According to DD-r2SCANH, wurtzite AlN (+2% uniaxial strain along [0001]) has a calculated band gap of 6.5 eV. Experimentally, unstrained AlN (2H, P63mc) has a band gap of 6.2 eV (300 K).

According to HISS, InAl3N2As2 (P3m1) (on the lattice of GaAl3N2As2) has a calculated band gap of 0.0 eV.

According to LDA+U, Cu2InAlO4 (C2/m) has a calculated band gap of 1.1 eV.

According to DFT (PBEsol), RbTaO3 (Cmmm) has a calculated band gap of 2.1 eV.

At the optB88-vdW level, YCuP (P-62m) shows a calculated band gap of 0.0 eV.

At the DD-RSH-CAM level, Ca2CdBr6 (C2/m) shows a calculated band gap of 5.9 eV.

According to HSE03, Si7C (Pmm2) (-0.8% uniaxial strain along [100]) has a calculated band gap of 0.0 eV.

According to hybrid DFT (HSE06), PdAl4Si (P4/mmm) has a calculated band gap of 0.0 eV.